According to SCAN+rVV10, PtPd4Ag2Au2 (Immm) (remark: doubtful: it includes the strain energy of another functional's geometry) has an energy relative to the composition-weighted average of PtPd₄Ag₄ and PtPd₄Au₄ in their I4/mmm forms of -15.59 meV/atom.
At the MACE-MPA-0 (machine-learned potential) level, the neutral point defect v_Ag in AgGeTaO₅ (C2/c) (32-atom cell, chemical potentials of the pure elements) shows a defect formation enthalpy ΔHf of 0.20 eV.
According to PBEsol, the neutral point defect In_I (site 1 of 3) in TlIn₄I₅ (R-3m) (30-atom cell, chemical potentials of the pure elements) has a defect formation enthalpy ΔHf of 2.77 eV.
At the HSE06 level, Cd₃SeTe₂ (P6₃mc) shows a calculated widest band gap in the vicinity of the Fermi level of 1.144 eV and a calculated energy gap between occupied and unoccupied states of 1.144 eV.
At the PBEsol level, Na substituting for Ca in Ca6VO8 (Fm-3m) (1 in 12) shows a cell parameter a of 9.324 Å, an average nearest-neighbor distance at the 6-coordinate dopant site of 2.413 Å and a per-atom volume change ΔV/V0 of -0.281 %.
According to HSE06, the (110) surface of ZrGeO4 (I41/amd) (9.5 Å film) has a surface formation energy of 1.13 J/m².
According to PBEsol, the point defect Pb_Cr in beta-chromic arsenate (1 of 8 replaced) has a calculated widest band gap in the vicinity of the Fermi level of 0.315 eV and a calculated energy gap between occupied and unoccupied states of 0.274 eV.
According to r2SCAN, YFe₂BSi (I4mm) has a cell parameter a of 3.665 Å, a lattice constant c of 9.957 Å, a ρ of 5.947 g cm⁻³, a nearest-neighbor distance averaged over all atoms of 2.338 Å and a min. internuclear distance of 2.210 Å.
At the r2SCAN+D3(BJ)-ATM level, the point defect Cl_S in Sc₄ZnS₂ (P2₁/m) (1 of 8 replaced) (remark: doubtful: it includes the strain energy of another functional's geometry) shows a ΔE_sub of 1.47 eV.
At the r2SCAN level, the Sr₄Mg₃Al(110) surface (P4/mmm) (8.6 Å slab) shows a nearest-neighbor distance averaged over all atoms of 3.477 Å, a z_max − z_min of the slab's atomic positions of 5.877 Å and a min. internuclear distance of 3.339 Å.
According to r2SCAN, YSc₂N₃ (P2₁/m) has a mh* (harmonic average over directions) of 0.363 mₑ.
At the r2SCAN level, Mg₃LuSc₂N₃O₃ (C2/m) shows a calculated band-gap energy of 1.15 eV.
At the PBEsol level, the point defect Ir_Co in CoNiCuSi (F-43m) (1 of 8 replaced) shows a ΔE_sub of 0.05 eV.
According to HSE06, the Cs₂AgCl₇(010) surface (I4/mmm) (11.3 Å slab) has a surface formation energy of 0.08 J/m².
At the r2SCAN level, the (11-20) surface of PtAuAg2 (P-6m2) (7.0 Å film) shows a surface formation energy of 1.27 J/m².
At the r2SCAN+SOC level, the Mg₅Au₃(101) surface (I4/mcm) (11.9 Å slab) shows a work function φ of 3.85 eV.
At the SCAN+rVV10 level, the (100) surface of HgGeSe (P21/m) (11.8 Å film) (remark: doubtful: it includes the strain energy of another functional's geometry) shows a surface formation energy of 0.32 J/m².
According to OFR2, IrPt7 (Fm-3m) has an electronic DOS in a window of about ±0.4 eV centered on the Fermi energy of 1.503 states/eV per atom.
At the PET-MAD-S 1.6 (machine-learned potential) level, HfNb₂Sb (Cmcm) shows an average volume per atom of 20.0 Å3/atom.
According to PET-OMat-S (machine-learned potential), Hf₆InN (R-3) has a min. optical phonon freq. at Γ (imag. as negative) of 52.42 cm-1.
At the rev-vdW-DF2 level, the CaAu₂Al(11-20) surface (R-3m) (6.7 Å slab) shows a work function φ of 3.42 eV.
According to r2SCAN, the CuPt-ordered In₀.₅Ga₀.₅Sb(11-20) surface (4.5 Å slab) has a nearest-neighbor distance averaged over all atoms of 2.664 Å, a z_max − z_min of the slab's atomic positions of 3.043 Å and a min. internuclear distance of 2.609 Å.
At the PBEsol level, a (100) film of W2RuNi (about 8 Å thick ({110} on the underlying tetragonal axes), with Ir for the outermost Ni) shows a nearest-neighbor distance averaged over all atoms of 2.632 Å, a thickness d from the bottommost to the topmost atom of 5.687 Å and a distance from a substituted site to the nearest host atom in the film of 2.679 Å.
At the AM05 level, the neutral point defect Ga_Ag in Mg₆Ag₂Ga (P-3m1) (36-atom supercell) shows an electronic DOS in a window of about ±0.4 eV centered on the Fermi energy of 0.317 states/eV per atom.
According to HSE06, the point defect Br_O (1-fold site) in cupric selenate (Pnma) (1 of 32 replaced) has a net magnetic moment of the simulation cell (spin only) of 7 μB and a largest single-site spin moment (m_max) of 0.784 μB.
At the rVV10 level, the neutral point defect v_Pt (site 1 of 3) in La₂Pt₄Al₃Sn (P-4m2) (30-atom supercell) shows an electronic DOS in a window of about ±0.4 eV centered on the Fermi energy of 0.565 states/eV per atom.
According to PBEsol, ruthenium triiodide (P-31m) has an electronic DOS in a window of about ±0.4 eV centered on the Fermi energy of 1.006 states/eV per atom and a largest single-site spin moment (m_max) of 0.000 μB.
According to rVV10, VSn₂S₂Se₄ (Cm) has a heat of formation of -0.44 eV/atom.
At the HSE06+D3(BJ) level, the neutral point defect v_I (site 3 of 3) in ordered MgBr₀.₅I₁.₅ (Pm) (24-atom supercell) shows a calculated widest band gap in the vicinity of the Fermi level of 2.498 eV, a calculated energy gap between occupied and unoccupied states of 1.114 eV, a net magnetic moment of the simulation cell (spin only) of 1 μB and a largest single-site spin moment (m_max) of 0.041 μB.
At the PBEsol level, the Co₆Pd(11-20) surface (R-3m) (6.3 Å slab) shows a work function φ of 4.63 eV.
At the HSE06+D3 level, the point defect Br_I in IrTe₆I₃ (R-3c) (1 of 12 replaced) shows a calculated widest band gap in the vicinity of the Fermi level of 1.538 eV and a calculated energy gap between occupied and unoccupied states of 1.538 eV.
According to r2SCAN, the niobium hemicarbide(11-20) surface (P-3m1) (6.2 Å slab) has a nearest-neighbor distance averaged over all atoms of 2.107 Å, a z_max − z_min of the slab's atomic positions of 4.554 Å and a min. internuclear distance of 2.072 Å.